DFT results

| crystal | space group | theory | result |
|---|---|---|---|
| C4H12I3O2S2Tl | C2/c | r2SCAN+rVV10 | electrons per atom (filled shells, C 2p) 3.4; band centre from the valence band top (filled shells, C 2p) -5.01 eV; electrons per atom (filled shells, O 2p) 4.8; band centre from the valence band top (filled shells, O 2p) -3.01 eV; electrons per atom (filled shells, S 3p) 2.7; band centre from the valence band top (filled shells, S 3p) -4.38 eV |
| ThOS | P4/nmm | r²SCAN | electrons per atom (filled shells, Th 6d) 1.7; band centre from the valence band top (filled shells, Th 6d) -3.93 eV; electrons per atom (filled shells, Th 5f) 0.6; band centre from the valence band top (filled shells, Th 5f) -2.62 eV; electrons per atom (filled shells, O 2p) 4.7; band centre from the valence band top (filled shells, O 2p) -3.79 eV |
| wurtzite cadmium selenide | P6$_{3}$mc | r2SCAN+rVV10 | electrons per atom (filled shells, Cd 4d) 10; band centre from the valence band top (filled shells, Cd 4d) -7.85 eV; electrons per atom (filled shells, Se 4p) 5.2; band centre from the valence band top (filled shells, Se 4p) -1.99 eV |
| Y6Ag2C | P21/c | r²SCAN | electrons per atom (filled shells, Y 4d) 2.0; band centre from the Fermi level (filled shells, Y 4d) -1.38 eV; electrons per atom (filled shells, Ag 4d) 9.7; band centre from the Fermi level (filled shells, Ag 4d) -5.08 eV; electrons per atom (filled shells, C 2p) 3.4; band centre from the Fermi level (filled shells, C 2p) -2.34 eV |
| ZnRuLa | P-62m | r²SCAN | electrons per atom (filled shells, La 5d) 2.4; band centre from the Fermi level (filled shells, La 5d) -2.27 eV; electrons per atom (filled shells, La 4f) 0.2; band centre from the Fermi level (filled shells, La 4f) -1.36 eV; electrons per atom (filled shells, Ru 4d) 7.7; band centre from the Fermi level (filled shells, Ru 4d) -1.55 eV |
| GaNi$_{2}$Ge | P2$_{1}$ | r²SCAN | electrons per atom (filled shells, Ge 4s) 1.4; band centre from the Fermi level (filled shells, Ge 4s) -9.63 eV; electrons per atom (filled shells, Ge 4p) 2.9; band centre from the Fermi level (filled shells, Ge 4p) -5.03 eV |
| Al$_{3}$Cr$_{4}$Mo$_{2}$C$_{3}$ | C2/c | r²SCAN | electrons per atom (filled shells, Mo 4d) 5.2; band centre from the Fermi level (filled shells, Mo 4d) -3.53 eV; electrons per atom (filled shells, Cr 3d) 5.1; band centre from the Fermi level (filled shells, Cr 3d) -2.68 eV; electrons per atom (filled shells, Al 3p) 2.2; band centre from the Fermi level (filled shells, Al 3p) -3.88 eV |
| NiHfAs | P-6m2 | r²SCAN | electrons per atom (filled shells, As 4p) 3.8; band centre from the Fermi level (filled shells, As 4p) -4.87 eV |
| Au$_{4}$Pd$_{2}$Y | I4/mmm | r²SCAN | electrons per atom (filled shells, Y 4d) 2.0; band centre from the Fermi level (filled shells, Y 4d) -3.50 eV; electrons per atom (filled shells, Pd 4d) 9.4; band centre from the Fermi level (filled shells, Pd 4d) -2.56 eV; electrons per atom (filled shells, Au 5d) 9.7; band centre from the Fermi level (filled shells, Au 5d) -4.79 eV |
| CdTl$_{2}$SiTe$_{4}$ | I-42m | r2SCAN+rVV10 | electrons per atom (filled shells, Te 5s) 1.8; band centre from the valence band top (filled shells, Te 5s) -10.74 eV; electrons per atom (filled shells, Te 5p) 4.4; band centre from the valence band top (filled shells, Te 5p) -2.16 eV |
| Ni2I3Cl | C2/m | r2SCAN+U+rVV10 | electrons per atom (filled shells, Ni 3d) 8.4; band centre from the valence band top (filled shells, Ni 3d) -4.02 eV; electrons per atom (filled shells, I 5p) 5.4; band centre from the valence band top (filled shells, I 5p) -2.31 eV; electrons per atom (filled shells, Cl 3p) 5.6; band centre from the valence band top (filled shells, Cl 3p) -3.46 eV |
| Sc5Mg4Ag | P4/mmm | r²SCAN | electrons per atom (filled shells, Sc 3d) 2.0; band centre from the Fermi level (filled shells, Sc 3d) -1.01 eV; electrons per atom (filled shells, Ag 4d) 9.7; band centre from the Fermi level (filled shells, Ag 4d) -5.29 eV |
| Nb$_{2}$Se$_{2}$ICl | Imm2 | r2SCAN+rVV10 | electrons per atom (filled shells, Nb 4d) 4.1; band centre from the valence band top (filled shells, Nb 4d) -2.67 eV; electrons per atom (filled shells, Se 4p) 4.3; band centre from the valence band top (filled shells, Se 4p) -3.44 eV; electrons per atom (filled shells, I 5p) 5.2; band centre from the valence band top (filled shells, I 5p) -3.23 eV |
| SnGaLa | P3m1 | r²SCAN | electrons per atom (filled shells, La 5d) 2.2; band centre from the Fermi level (filled shells, La 5d) -2.39 eV; electrons per atom (filled shells, La 4f) 0.2; band centre from the Fermi level (filled shells, La 4f) -1.68 eV; electrons per atom (filled shells, Ga 4s) 1.1; band centre from the Fermi level (filled shells, Ga 4s) -6.77 eV |
| YCsGeSe$_{3}$ | P2$_{1}$/m | r2SCAN+rVV10 | electrons per atom (filled shells, Se 4p) 4.7; band centre from the valence band top (filled shells, Se 4p) -2.13 eV |
| Au2TiTe3 | C2/m | r2SCAN+rVV10 | electrons per atom (filled shells, Au 5d) 9.7; band centre from the valence band top (filled shells, Au 5d) -4.74 eV; electrons per atom (filled shells, Ti 3d) 2.8; band centre from the valence band top (filled shells, Ti 3d) -2.24 eV; electrons per atom (filled shells, Te 5s) 1.9; band centre from the valence band top (filled shells, Te 5s) -11.79 eV |
| CuRh$_{2}$Sr$_{3}$ | R-3c | r²SCAN | electrons per atom (filled shells, Rh 4d) 8.9; band centre from the Fermi level (filled shells, Rh 4d) -1.59 eV; electrons per atom (filled shells, Cu 3d) 9.8; band centre from the Fermi level (filled shells, Cu 3d) -2.72 eV |
| Sc2ZrSnN | P4/mmm | r²SCAN | electrons per atom (filled shells, Sc 3d) 1.8; band centre from the Fermi level (filled shells, Sc 3d) -2.48 eV; electrons per atom (filled shells, Zr 4d) 3.0; band centre from the Fermi level (filled shells, Zr 4d) -2.50 eV; electrons per atom (filled shells, Sn 5s) 1.3; band centre from the Fermi level (filled shells, Sn 5s) -8.60 eV |
| C11H9BrN2O2 | P-1 | r2SCAN+rVV10 | electrons per atom (filled shells, C 2p) 2.7; band centre from the valence band top (filled shells, C 2p) -5.25 eV; electrons per atom (filled shells, H 1s) 0.6; band centre from the valence band top (filled shells, H 1s) -6.24 eV; electrons per atom (filled shells, O 2p) 4.6; band centre from the valence band top (filled shells, O 2p) -4.64 eV |
| BaBe2AsP | I4mm | r²SCAN | electrons per atom (filled shells, P 3p) 4.1; band centre from the valence band top (filled shells, P 3p) -2.93 eV |
| Sr10CoFe4Mo5O30 | P1 | r2SCAN+U | electrons per atom (filled shells, O 2p) 5.1; band centre from the valence band top (filled shells, O 2p) -4.15 eV |
| ZnCu$_{2}$Mn | Fm-3m | r²SCAN | electrons per atom (filled shells, Mn 3d) 5.7; band centre from the Fermi level (filled shells, Mn 3d) -3.16 eV; electrons per atom (filled shells, Cu 3d) 9.8; band centre from the Fermi level (filled shells, Cu 3d) -3.37 eV; electrons per atom (filled shells, Zn 3d) 10; band centre from the Fermi level (filled shells, Zn 3d) -7.52 eV |
| MnFrF$_{4}$ | P4/n | r2SCAN+U | electrons per atom (filled shells, Mn 3d) 4.8; band centre from the valence band top (filled shells, Mn 3d) -3.51 eV; electrons per atom (filled shells, F 2p) 5.7; band centre from the valence band top (filled shells, F 2p) -3.49 eV |
| Rb$_{2}$HAsO$_{4}$·6H$_{2}$O | Cc | r²SCAN | electrons per atom (filled shells, Rb 4p) 6.0; band centre from the valence band top (filled shells, Rb 4p) -8.00 eV; electrons per atom (filled shells, H 1s) 0.4; band centre from the valence band top (filled shells, H 1s) -6.17 eV; electrons per atom (filled shells, As 4s) 0.5; band centre from the valence band top (filled shells, As 4s) -7.93 eV |
| Ti$_{6}$SiN$_{4}$ | Cmcm | r²SCAN | electrons per atom (filled shells, Ti 3d) 2.7; band centre from the Fermi level (filled shells, Ti 3d) -3.08 eV; electrons per atom (filled shells, Si 3p) 3.1; band centre from the Fermi level (filled shells, Si 3p) -3.47 eV; electrons per atom (filled shells, N 2p) 4.2; band centre from the Fermi level (filled shells, N 2p) -5.48 eV |
| L12 Mn$_{3}$Sb | - | r²SCAN | electrons per atom (filled shells, Mn 3d) 5.7; band centre from the Fermi level (filled shells, Mn 3d) -3.01 eV; electrons per atom (filled shells, Sb 5s) 1.7; band centre from the Fermi level (filled shells, Sb 5s) -10.61 eV; electrons per atom (filled shells, Sb 5p) 4.1; band centre from the Fermi level (filled shells, Sb 5p) -4.40 eV |
| Ga$_{3}$Ru$_{2}$Sr | Cmcm | r²SCAN | electrons per atom (filled shells, Ru 4d) 7.5; band centre from the Fermi level (filled shells, Ru 4d) -2.03 eV; electrons per atom (filled shells, Ga 4s) 1.1; band centre from the Fermi level (filled shells, Ga 4s) -6.77 eV; electrons per atom (filled shells, Ga 4p) 2.2; band centre from the Fermi level (filled shells, Ga 4p) -3.01 eV |
| C8H10O8P2U | P21/c | r2SCAN+rVV10 | electrons per atom (filled shells, U 6d) 1.7; band centre from the valence band top (filled shells, U 6d) -4.22 eV; electrons per atom (filled shells, U 5f) 2.5; band centre from the valence band top (filled shells, U 5f) -2.55 eV; electrons per atom (filled shells, H 1s) 0.6; band centre from the valence band top (filled shells, H 1s) -5.52 eV |
| skutterudite rhodium triarsenide | - | r²SCAN | electrons per atom (filled shells, Rh 4d) 8.1; band centre from the Fermi level (filled shells, Rh 4d) -3.94 eV; electrons per atom (filled shells, As 4s) 1.7; band centre from the Fermi level (filled shells, As 4s) -11.94 eV; electrons per atom (filled shells, As 4p) 3.3; band centre from the Fermi level (filled shells, As 4p) -4.39 eV |
| PtCoBa$_{2}$N | P4/mmm | r²SCAN | electrons per atom (filled shells, Ba 5p) 6.0; band centre from the Fermi level (filled shells, Ba 5p) -13.15 eV; electrons per atom (filled shells, Co 3d) 7.6; band centre from the Fermi level (filled shells, Co 3d) -1.82 eV; electrons per atom (filled shells, Pt 5d) 9.5; band centre from the Fermi level (filled shells, Pt 5d) -1.90 eV |
| In$_{6}$Sc$_{5}$Y | Immm | r²SCAN | electrons per atom (filled shells, In 5p) 2.4; band centre from the Fermi level (filled shells, In 5p) -2.48 eV |
| Mg$_{9}$YLa$_{2}$ | R-3m | r²SCAN | electrons per atom (filled shells, La 5d) 2.9; band centre from the Fermi level (filled shells, La 5d) -1.10 eV; electrons per atom (filled shells, La 4f) 0.1; band centre from the Fermi level (filled shells, La 4f) -0.64 eV; electrons per atom (filled shells, Y 4d) 2.4; band centre from the Fermi level (filled shells, Y 4d) -1.06 eV |